First-principles data

Pd1 Pt1 Se2 Te2 (Pc), neutral Pt vacancy (V_{Pt}), 24-atom simulation cell, with respect to the elemental phases by r2SCAN+SOC (remark: doubtful: it includes the strain energy of another functional's geometry) → ΔE_f 0.45 eV
Nb4IrPd3Si4 (Pm), neutral C interstitial, 24-atom cell, from the pure elements by PBEsol → ΔE_f 1.92 eV
F6 Ga1 Na1 Sr1 (P312), neutral F vacancy (V_{F}), 27-atom simulation cell, with respect to the elemental phases by r2SCAN → ΔE_f 6.12 eV
C5 Ti1 Zr4 (R-3m), neutral antisite Ti on the Zr sublattice (Ti_{Zr}) (site 1 of 2), 30-atom simulation cell, with respect to the elemental phases by PBEsol → ΔE_f 0.43 eV
Al1 Ga2 Sb3 (Cm), neutral Sb vacancy (V_{Sb}) (next to 1 Al and 3 Ga), 36-atom simulation cell, with respect to the elemental phases by r2SCAN (remark: doubtful) → ΔE_f 3.23 eV
LiAgAl2S4 (I-42m), neutral S vacancy, 40-atom cell, from the pure elements by MACE-MPA-0 (machine-learned potential) → ΔE_f 3.06 eV
Au1 K2 Sb1 (Cmcm), neutral antisite Au on the K sublattice (Au_{K}), 32-atom simulation cell, with respect to the elemental phases by HSE06 (remark: doubtful: it includes the strain energy of another functional's geometry) → ΔE_f 0.92 eV
Sr1 Zn1 (Pnma), neutral Zn vacancy (V_{Zn}), Sr-rich environment, 32 atoms per supercell by r2SCAN → ΔE_f 0.39 eV